First-principles data

The neutral point defect $\mathrm{N_{i}}$ in SnCu$_{3}$ [#194] (periodic cell with 24 atoms) was studied in DFT (PBEsol), where its maximum host-atom displacement equals 0.277 Å.
Within PET-OMat-S+D3(BJ) (machine-learned potential), the point defect $\mathrm{Re_{Mo}}$ (site 3 of 4) in Mo$_{4}$S$_{7}$Se [#156] (substitution level 1/16) is found to have an energy of substitution of 1.12 eV.
A nanosheet of CdTeMoO$_{6}$ [#113] (2-layer) was studied in DFT-LDA, where its E$_{vac}$ − E$_{CBM}$ equals 5.36 eV.
Zn$_{2}$Mg$_{3}$O$_{5}$(110) surface [#139] (4.2 Å thick) was studied in DFT (PBE), where its E$_{vac}$ − E$_{CBM}$ equals 2.82 eV.
A nanosheet of SnPb$_{3}$O$_{4}$ [#25] (2-layer) was studied in DFT (PBE) (remark: doubtful), where its E$_{vac}$ − E$_{CBM}$ equals 3.23 eV.
ZnCdTe$_{2}$ [#160] was studied in DFT (PBE), where its calculated widest DOS gap near the Fermi level E$_{F}$ equals 0.618 eV and its calculated E$_{LUMO}$ − E$_{HOMO}$ equals 0.618 eV.
MoW(010) surface [#74] (6.7 Å thick) was studied in DFT (PBEsol), where its surface energy σ equals 3.43 J/m2.
Within DFT (PBE), CuAu-ordered GaInP$_{2}$ is found to have a calculated widest DOS gap near the Fermi level E$_{F}$ of 0.763 eV and a calculated E$_{LUMO}$ − E$_{HOMO}$ of 0.763 eV. As measured, Ga0.5In0.5P (alloy, F-43m) has a band gap of 1.98 eV.